Simulation summary

A Cl atom (in CH3Cl2Si; bonded to Si; one of 2 alike) of reacted SiMeCl3 (split into CH3Cl2Si (on O) and Cl (with no bond to the surface)) on non-crystalline Al2O3 carrying 7.2 OH per nm² of surface (coverage = 0.90/nm2) was studied in r2SCAN+rVV10 (remark: one small patch, and a learned potential made the glass; the surface is metastable, as it has a lower form; other products may be lower), where its internuclear distance of the chlorine-silicon bond equals 2.05 angstrom and its height above the topmost non-hydrogen atom of the adsorbate-free surface equals 2.6 angstrom.
Within r2SCAN+rVV10, a Cl atom (in C2H6ClSi; bonded to Si) of reacted SiMe2Cl2 (split into C2H6ClSi (on Si) and Cl (on Si)) on Si(100)-p(2×2) (clean, buckled dimers) (coverage = 0.85/nm2) (remark: other products may be lower) is found to have an internuclear distance of the chlorine-silicon bond of 2.10 angstrom and a height above the topmost non-hydrogen atom of the adsorbate-free surface of 1.6 angstrom.
A Cl atom (bonded to Si, and to Ru of the surface; one of 4 alike) of intact adsorbed Si2Cl6 on clean RuAl(110) surface (coverage = 1.00/nm2) was studied in r2SCAN+rVV10 (remark: at best metastable, as a reacted form is lower), where its internuclear distance of the chlorine-silicon bond equals 2.06 angstrom, its adsorbate–substrate bond distance d(Cl–Ru) equals 2.56 angstrom and its height above the topmost non-hydrogen atom of the adsorbate-free surface equals 2.6 angstrom.